c-BN, vacancy-sulfur pair (V$_{N}$–S$_{N}$), charge +1, spin 1/2, about Cs symmetry, nucleus: B with 4 N at 1.55 to 1.57 Å, 2.45 Å from the atom with the most spin, mean of 2 alike by HSE06 (remark: a lower, rearranged state exists; in a test radical the isotropic part was over 25% off the all-electron value) → principal ¹¹B hyperfine value (smallest in size) 7.14 MHz, principal ¹¹B hyperfine value (middle in size) 7.37 MHz, principal ¹¹B hyperfine value (largest in size) 10.4 MHz, core-polarization part of the isotropic ¹¹B hyperfine coupling -0.71 MHz